Computed values

We ran DFT-r2SCAN on the (0001) surface of PbSb2Te4 in R-3m and found that its surface energy per unit area is 0.04 J m-2.
When intermetallic Hf₂Ni₃Al₅ in Fm-3m is calculated with DFT-r2SCAN, the average formation energy E_f for a vacancy set is -1.46 eV.